{"compound": "the reaction N2H4* → NH2NH* + H* on Mo(110) precovered with 1.1 C6H6 per nm²", "system": "1.75 nm² cell", "method": "harmonic transition-state theory on optB88-vdW//rev-vdW-DF2", "remark": "the same calculation in rev-vdW-DF2 missed its lab check on clean surfaces' barriers; any barrier to entering the layer is left out", "log10 of the reaction probability per collision from the gas (300 °C, if the layer doesn't block it)": 0.0}
{"compound": "the reaction HCl* → Cl* + H* on Si-terminated tetragonal WSi2(112) precovered with 8.0 Cl per nm²", "system": "1.24 nm² cell", "method": "harmonic transition-state theory on optB88-vdW//rev-vdW-DF2", "remark": "the same calculation in rev-vdW-DF2 missed its lab check on clean surfaces' barriers; the layer has a lower arrangement that the search missed; the surface itself rearranges; counts from the reactant's rearranged layer; may include a further rebuilding of the surface", "log10 of the reaction probability per collision from the gas (300 °C, if the layer doesn't block it)": -5.3}
{"compound": "(CH3)2NNH2(ads) → CH3N(CH2)NH2(ads) + H(ads) on Ru(0001) with 1.3 nm⁻² of preadsorbed 1,5-cyclooctadiene", "system": "1.59 nm² cell, cod: 1,5-cyclooctadiene", "method": "harmonic transition-state theory on r2SCAN+rVV10//rev-vdW-DF2", "remark": "the same calculation in rev-vdW-DF2 missed its lab check on clean surfaces' barriers; any barrier to entering the layer is left out; may be too fast, as any rise to the separated fragments isn't counted", "log10 of the reaction probability per collision from the gas (300 °C, if the layer doesn't block it)": 0.0}
{"compound": "CH3CH2OH* → CH3CHOH* + H* on Rh(111) precovered with 1.3 hfac nm⁻²", "system": "1.57 nm² cell, hfac: hexafluoroacetylacetonate", "method": "harmonic transition-state theory on RPBE//rev-vdW-DF2", "remark": "any barrier to entering the layer is left out", "log10 of the reaction probability per collision from the gas (300 °C, if the layer doesn't block it)": -9.3}
{"compound": "the reaction RhCl(CO)2* → Rh(CO)2* + Cl* on Al/Rh-terminated RhAl(110) precovered with 5.9 CH3 per nm²", "system": "1.01 nm² cell", "method": "harmonic transition-state theory on RPBE//rev-vdW-DF2", "remark": "any barrier to entering the layer is left out; no saddle, as the path falls straight to the products; may be too fast, as any rise to the separated fragments isn't counted", "log10 of the reaction probability per collision from the gas (300 °C, if the layer doesn't block it)": -0.5}
{"compound": "step HCl* → Cl* + H* on the Si-terminated TaSi2(10-12) surface with a Cl precoverage of 9.2 nm⁻²", "system": "1.53 nm² cell", "method": "harmonic transition-state theory on r2SCAN+rVV10//rev-vdW-DF2", "remark": "the same calculation in rev-vdW-DF2 missed its lab check on clean surfaces' barriers; the layer has a lower arrangement that the search missed; the surface itself rearranges; the layer rearranges into a higher form than its reference, and a lower one may exist; may include a further rebuilding of the surface; the layer is metastable", "log10 of the reaction probability per collision from the gas (300 °C, if the layer doesn't block it)": -11.4}
{"compound": "the reaction AlCl3* → AlCl2* + Cl* on Al-terminated θ-CuAl2(001) precovered with 2.2 hfac per nm²", "system": "1.83 nm² cell, hfac: hexafluoroacetylacetonate", "method": "harmonic transition-state theory on RPBE//rev-vdW-DF2", "remark": "the surface itself rearranges; counts from the reactant's rearranged layer; the search may have missed a lower arrangement of the layer; may be too fast, as any rise to the separated fragments isn't counted", "log10 of the reaction probability per collision from the gas (300 °C, if the layer doesn't block it)": -12.9}
{"compound": "the reaction Ni(CH2CHCH2)2* → Ni(CH2CHCH2)(CH2CHCH)* + H* on Al/Ni-terminated NiAl(110) precovered with 22.4 Ni per nm²", "system": "0.94 nm² cell", "method": "harmonic transition-state theory on r2SCAN+rVV10//rev-vdW-DF2", "remark": "the same calculation in rev-vdW-DF2 missed its lab check on clean surfaces' barriers; the surface itself rearranges; may include the slab's own magnetism; may be too fast, as any rise to the separated fragments isn't counted", "log10 of the reaction probability per collision from the gas (300 °C)": 0.0}
{"compound": "the reaction SiHCl3* → SiCl3* + H* on Co/Si-terminated CoSi(100) precovered with 4.3 PF3 per nm²", "system": "1.17 nm² cell", "method": "harmonic transition-state theory on r2SCAN+rVV10//rev-vdW-DF2", "remark": "the same calculation in rev-vdW-DF2 missed its lab check on clean surfaces' barriers; the slab's lower magnetic state isn't used; may be too fast, as any rise to the separated fragments isn't counted", "log10 of the reaction probability per collision from the gas (300 °C, if the layer doesn't block it)": 0.0}
{"compound": "elementary step Ni(CH2CHCH2)2* → Ni(CH2CHCH2)* + CH2CHCH2* on NiSi(111) (Ni/Si termination) precovered with 5.2 I per nm²", "system": "1.16 nm² cell", "method": "harmonic transition-state theory on optB88-vdW//rev-vdW-DF2", "remark": "the same calculation in rev-vdW-DF2 missed its lab check on clean surfaces' barriers; the saddle has no imaginary mode on a rigid slab; the surface itself rearranges; may be too fast, as any rise to the separated fragments isn't counted", "log10 of the reaction probability per collision from the gas (300 °C, if the layer doesn't block it)": -1.8}
{"compound": "the reaction Ir(CH2CHCH2)3* → Ir(CH2CHCH2)2* + CH2CHCH2* on Ir(111) precovered with 7.4 O per nm²", "system": "1.61 nm² cell", "method": "harmonic transition-state theory on optB88-vdW//rev-vdW-DF2", "remark": "the same calculation in rev-vdW-DF2 missed its lab check on clean surfaces' barriers; any barrier to entering the layer is left out; may be too fast, as any rise to the separated fragments isn't counted", "log10 of the reaction probability per collision from the gas (300 °C, if the layer doesn't block it)": 0.0}
{"compound": "the reaction Co(tmeda)Cl2* → CoCl2* + tmeda* on Si-terminated CoSi2(111) precovered with 6.1 I per nm²", "system": "1.49 nm² cell, tmeda: tetramethylethylenediamine", "method": "harmonic transition-state theory on RPBE//rev-vdW-DF2", "remark": "the layer rearranges into a higher form than its reference, and a lower one may exist; the search may have missed a lower arrangement of the layer; getting through the layer probably has a higher barrier; may be too fast, as any rise to the separated fragments isn't counted", "log10 of the reaction probability per collision from the gas (300 °C, if the layer doesn't block it)": -28.5}
{"compound": "reaction Si3H8* → SiH3SiH2SiH2* + H* on Si-terminated PtSi(011) (axes b < a < c) precovered with 3.8 CH3 per nm²", "system": "1.58 nm² cell", "method": "harmonic transition-state theory on r2SCAN+rVV10//rev-vdW-DF2", "remark": "the same calculation in rev-vdW-DF2 missed its lab check on clean surfaces' barriers; any barrier to entering the layer is left out", "log10 of the reaction probability per collision from the gas (300 °C, if the layer doesn't block it)": -2.7}
{"compound": "surface reaction TiF4(ad) → TiF3(ad) + F(ad) on the Si termination of C54-TiSi2(111) in the presence of 5.9 preadsorbed I atoms per nm²", "system": "1.36 nm² cell", "method": "harmonic transition-state theory on RPBE//rev-vdW-DF2", "remark": "the layer has a lower arrangement that the search missed; the surface itself rearranges; a lower path, on which other bonds change too, may exist; DFT didn't follow the whole path; may be too fast, as any rise to the separated fragments isn't counted", "log10 of the reaction probability per collision from the gas (300 °C, if the layer doesn't block it)": -34.3}
{"compound": "Cl loss from MoOCl4* to give MoOCl3* and Cl* on the Si-terminated (112) facet of tetragonal-phase MoSi2 already carrying 5.6 I adatoms per nm²", "system": "1.24 nm² cell", "method": "harmonic transition-state theory on RPBE//rev-vdW-DF2", "remark": "the surface itself rearranges; the layer rearranges into a higher form than its reference, and a lower one may exist; the search may have missed a lower arrangement of the layer; any barrier to entering the layer is left out; may be too fast, as any rise to the separated fragments isn't counted", "log10 of the reaction probability per collision from the gas (300 °C, if the layer doesn't block it)": -12.2}
{"compound": "SiHCl3(ads) → SiHCl2(ads) + Cl(ads) on Si-terminated NiSi2(111), CO-precovered at 7.8 nm⁻²", "system": "1.15 nm² cell", "method": "harmonic transition-state theory on r2SCAN+rVV10//rev-vdW-DF2", "remark": "the same calculation in rev-vdW-DF2 missed its lab check on clean surfaces' barriers; the layer has a lower arrangement that the search missed; the surface itself rearranges; counts from the reactant's rearranged layer; the top may be too high, as its layer is in a higher form than the reactant's; the layer is metastable; the barrier may be too low, as DFT didn't follow the whole path", "log10 of the reaction probability per collision from the gas (300 °C, if the layer doesn't block it)": -17.2}
{"compound": "the reaction Ni(CH2CHCH2)2* → Ni(CH2CHCH2)(CH2CCH2)* + H* on Ni-terminated δ-Ni2Si(100) (axes b < a < c) precovered with 2.9 N(CH3)2 per nm²", "system": "1.05 nm² cell", "method": "harmonic transition-state theory on rev-vdW-DF2", "remark": "this method missed its lab check on clean surfaces' barriers; the layer rearranges into a higher form than its reference, and a lower one may exist; may be too fast, as any rise to the separated fragments isn't counted", "log10 of the reaction probability per collision from the gas (300 °C, if the layer doesn't block it)": -0.1}
{"compound": "AlH(CH3)2(ads) → Al(CH3)2(ads) + H(ads) on Al-terminated Al3Ta(110), CH3O-precovered at 8.6 nm⁻²", "system": "1.4 nm² cell", "method": "harmonic transition-state theory on rev-vdW-DF2", "remark": "this method missed its lab check on clean surfaces' barriers; the layer has a lower arrangement that the search missed; the surface itself rearranges; the layer rearranges into a higher form than its reference, and a lower one may exist; the barrier may be too low, as DFT didn't follow the whole path; any barrier to entering the layer is left out", "log10 of the reaction probability per collision from the gas (300 °C, if the layer doesn't block it)": -6.9}
{"compound": "Al(CH3)3* dissociation to Al(CH3)2* and CH3* on the Al-terminated RuAl(100) surface at a precoverage of 14.9 F nm⁻²", "system": "1.07 nm² cell", "method": "harmonic transition-state theory on r2SCAN+rVV10//rev-vdW-DF2", "remark": "the same calculation in rev-vdW-DF2 missed its lab check on clean surfaces' barriers; the surface itself rearranges; any barrier to entering the layer is left out", "log10 of the reaction probability per collision from the gas (300 °C, if the layer doesn't block it)": -3.5}
{"compound": "reaction Sc(N(CH3)2)3* → Sc(CH3NCH2)(N(CH3)2)2* + H* on Al/Sc-terminated Al3Sc(111) precovered with 10.3 H per nm²", "system": "2.03 nm² cell", "method": "harmonic transition-state theory on r2SCAN+rVV10//rev-vdW-DF2", "remark": "the same calculation in rev-vdW-DF2 missed its lab check on clean surfaces' barriers; may be too fast, as any rise to the separated fragments isn't counted", "log10 of the reaction probability per collision from the gas (300 °C, if the layer doesn't block it)": 0.0}